{"formula": "rock-salt tin telluride", "sg": "Fm-3m", "case": "Si_Sn, substitution level 1/16", "xc": "HSE06", "remark": "doubtful: the cells may differ in a second way, such as a distortion that only some of them made, so their differences needn't come from the stated change", "calculated largest energy gap near the Fermi level [eV]": 0.464, "calculated energy gap between occupied and unoccupied states [eV]": 0.464, "measured": "undoped SnTe (Fm-3m): band gap = 0.3 eV (0 K)"}
{"formula": "Al2As4BGa", "sg": "R3m", "case": "Ge_Ga, substitution level 1/4", "xc": "optB88-vdW", "calculated largest energy gap near the Fermi level [eV]": 0.499, "calculated energy gap between occupied and unoccupied states [eV]": 0.000}
{"formula": "Al2GaN3", "sg": "P4/nmm", "case": "neutral N_i, 48 atoms per supercell", "xc": "r2SCAN", "largest displacement of a host atom [Å]": 0.591}
{"formula": "N2Sn", "sg": "Pa-3", "xc": "HSE06", "calculated lowest direct bandgap [eV]": 2.711}